Calculated properties

Calculations on Sr2MgGa2As4 (space group C2/m, no. 12) with DFT-HSE06 (remark: doubtful) yield a calculated direct gap E_g,dir of 0.725 eV.

With DFT-PBEsol, we obtain for A15 Zr3Sn (space group Pm-3n, no. 223) a density of electronic states g(E) within roughly 0.2 eV on either side of the Fermi level of 1.387 states/eV per atom, a VRH shear modulus G of 43.73 GPa, a Young's modulus (Voigt–Reuss–Hill average) of 116.0 GPa, an elastic stiffness c11 of 201.9 GPa, an elastic stiffness c12 of 66.19 GPa and an elastic stiffness c44 of 32.34 GPa.

With PBEsol+DMFT, we obtain for FeIn2S4 (space group I-4, no. 82) ((110) biaxial strain, ε_∥ = -1.5%, ε_⊥ = 0) a largest lasting magnetic moment of any d shell in the paramagnetic regime of 3.402 μ_B and a max. instantaneous d moment of 3.470 μ_B.

With GAM, we obtain for C26H10F4S4 (space group P21/c) (at 2 GPa) a calculated direct gap E_g,dir of 2.044 eV.

Calculations on PtSn4-type IrSn4 (+2% uniaxial deformation along [001], cell otherwise fixed) with PET-OMat-S (machine-learned potential) yield an energy relative to the unstrained structure of 3.354 meV/atom and a stress along the uniaxial loading direction (positive for tension) of 2.136 GPa.

Calculations on VWS3Se (space group P3m1, no. 156) with HSE06+D3(BJ) yield a volume of 17.1 Å3/atom.

With DFT-HSE06, we obtain for HfTi3WC5 (space group R3m, no. 160) (remark: doubtful: it includes the strain energy of another functional's geometry) an E_form of -0.81 eV atom⁻¹.

With OFR2, we obtain for VMnAl2 (space group P4/mmm, no. 123) a calculated band gap of 0.00 eV.